We ran r²SCAN+rVV10 on lithium fluoride in P63/mmc, No. 194 and found that its magnetization M is 0.00 μ_B/atom. We ran PBE on Ca4Bi2N (calcium bismuth nitride) in I4/mmm, No. 139 and found that its magnetization M is 0.00 μ_B/atom. We ran PBEsol on RhIrO4 (rhodium iridium oxide) in P-421m, No. 113 and found that its magnetization M is 0.00 μ_B/atom. When RaPd2 in Fd-3m is calculated with r2SCAN, the magnetization M is 0.00 μ_B/atom. We ran r2SCAN on Rb3Mo7S14F3 in P-1, No. 2 and found that its magnetization M is 0.00 μ_B/atom. We ran r2SCAN on YRh2B in Pnma and found that its magnetization M is 0.00 μ_B/atom. We ran r²SCAN+rVV10 on strontium bromide iodide in Pnma, No. 62 and found that its magnetization M is 0.00 μ_B/atom. When KSiBO4 in R-3m, No. 166 is calculated with r²SCAN+rVV10, the magnetization M is 0.00 μ_B/atom. When Eu2Si (europium silicide) in Pnma, No. 62 is calculated with PBE, the magnetization M is 4.67 μ_B/atom. When Rb2MnBr4 (rubidium manganese bromide) in P4/mmm, No. 123 is calculated with r²SCAN+U, the magnetization M is 0.00 μ_B/atom. When Pb2Te2O7 in Ima2, No. 46 is calculated with r²SCANh, the magnetization M is 0.00 μ_B/atom. When LuNi3Ga2 intermetallic in P6/mmm, No. 191 is calculated with r2SCAN, the magnetization M is 0.00 μ_B/atom. When RbNaCdO2 (rubidium sodium cadmium oxide) in C2/c, No. 15 is calculated with r2SCAN, the magnetization M is 0.00 μ_B/atom. When Li5Mo6O12 (lithium molybdenum oxide) in P-1, No. 2 is calculated with r²SCAN+U, the magnetization M is 0.00 μ_B/atom. When YFe2P2 (yttrium iron phosphide) in I4/mmm, No. 139 is calculated with r2SCAN, the magnetization M is 0.00 μ_B/atom. We ran r2SCAN on OsSbSe in P21/c, No. 14 and found that its magnetization M is 0.00 μ_B/atom. We ran r²SCAN+U on Li2Fe4O7 (lithium iron oxide) in C2, No. 5 and found that its magnetization M is 0.00 μ_B/atom. When CrIr3ZnGa in P4/nmm is calculated with r2SCAN, the magnetization M is 0.00 μ_B/atom. We ran HSE06 on Na2C2O5 in Imm2, No. 44 and found that its magnetization M is 0.00 μ_B/atom. When KCo2ScSe4 (potassium cobalt scandium selenide) in P-3m1, No. 164 is calculated with r²SCAN+rVV10, the magnetization M is 0.00 μ_B/atom. We ran PBEsol on Ir6PtB3 (iridium platinum boride) in R3m, No. 160 and found that its magnetization M is 0.00 μ_B/atom. We ran r2SCAN on Li5Cu9Al2Si4 (lithium copper aluminum silicide) in P3m1, No. 156 and found that its magnetization M is 0.00 μ_B/atom. We ran r2SCAN on Li2YBiI6 (lithium yttrium bismuth iodide) in P21/m, No. 11 and found that its magnetization M is 0.00 μ_B/atom. When YRhB in P63/mmc is calculated with r2SCAN, the magnetization M is 0.00 μ_B/atom.